Computed values

We ran DFT (LDA) on wurtzite-type GaN with strontium substituted on 8.33% and titanium on 8.33% of the cation sites (stress-free, one quasi-random Ga40Sr4Ti4N48 cell, single domain) (remark: not checked against measurements) and found that its elastic constant C11 is 294 GPa, its elastic constant C12 is 134 GPa, its elastic constant C13 is 109 GPa, its elastic constant C33 is 310 GPa and its elastic constant C44 is 76 GPa.
When gadolinium-doped ZrO2 in the polar Pca2_1 phase, Gd on 6.25% of cation sites with compensating V_O on 1.56% of O sites ((111) film at +1% biaxial strain, one quasi-random Zr30Gd2O63 cell, single domain, axis 1 the long one and 3 along the polarization as counted from fluorite) is calculated with DFT-r2SCAN (remark: not checked against measurements), the elastic constant C11 is 307 GPa, the elastic constant C22 is 367 GPa, the elastic constant C33 is 374 GPa, the elastic constant C23 is 124 GPa, the elastic constant C13 is 92 GPa and the elastic constant C12 is 119 GPa.
When polar orthorhombic (Pca21) ZrO2 with Y on 6.25% of the cation sites and compensating vacancies on 1.56% of the O sites ((001) film at +1% biaxial strain, one quasi-random Zr30Y2O63 cell, single domain, axis 1 the long one and 3 along the polarization as counted from fluorite) is calculated with r2SCAN+rVV10 (remark: not checked against measurements), the elastic constant C11 is 311 GPa, the elastic constant C22 is 363 GPa, the elastic constant C33 is 352 GPa, the elastic constant C23 is 116 GPa, the elastic constant C13 is 95 GPa and the elastic constant C12 is 114 GPa.
When polar orthorhombic (Pca21) ZrO2 ((101) film at -1% biaxial strain, single domain, axis 1 the long one and 3 along the polarization as counted from fluorite) is calculated with DFT-r2SCAN (remark: not checked against measurements), the elastic constant C11 is 380 GPa, the elastic constant C22 is 384 GPa, the elastic constant C33 is 381 GPa, the elastic constant C23 is 129 GPa, the elastic constant C13 is 112 GPa and the elastic constant C12 is 153 GPa.
We ran r2SCAN+rVV10 on wurtzite AlN with Y on 33.3% of the cation sites ((0001) film at +3% biaxial strain, one quasi-random Al32Y16N48 cell, single domain) (remark: not checked against measurements) and found that its elastic constant C11 is 231 GPa, its elastic constant C12 is 112 GPa, its elastic constant C13 is 111 GPa, its elastic constant C33 is 199 GPa and its elastic constant C44 is 94 GPa.
We ran DFT (LDA) on lanthanum-doped ZrO2 in the polar Pca2_1 phase, La on 12.5% of cation sites with compensating V_O on 3.12% of O sites (stress-free, one quasi-random Zr28La4O62 cell, single domain, axis 1 the long one and 3 along the polarization as counted from fluorite) (remark: not checked against measurements; the polar phase is strongly distorted) and found that its elastic constant C11 is 318 GPa, its elastic constant C22 is 391 GPa, its elastic constant C33 is 376 GPa, its elastic constant C23 is 149 GPa, its elastic constant C13 is 121 GPa and its elastic constant C12 is 135 GPa.
When Ge-substituted Pca2₁ Hf0.5Zr0.5O2, 6.25% of cation sites ((111) film at +2% biaxial strain, one quasi-random Hf15Zr15Ge2O64 cell, single domain, axis 1 the long one and 3 along the polarization as counted from fluorite) is calculated with DFT (LDA) (remark: not checked against measurements), the elastic constant C11 is 290 GPa, the elastic constant C22 is 371 GPa, the elastic constant C33 is 377 GPa, the elastic constant C23 is 127 GPa, the elastic constant C13 is 88 GPa and the elastic constant C12 is 109 GPa.
When polar orthorhombic (Pca21) HfO2 with Pb on 3.12% of the cation sites and compensating vacancies on 1.56% of the O sites (stress-free, one quasi-random Hf31PbO63 cell, single domain, axis 1 the long one and 3 along the polarization as counted from fluorite) is calculated with DFT-PBEsol (remark: not checked against measurements), the elastic constant C11 is 371 GPa, the elastic constant C22 is 368 GPa, the elastic constant C33 is 367 GPa, the elastic constant C23 is 121 GPa, the elastic constant C13 is 110 GPa and the elastic constant C12 is 140 GPa.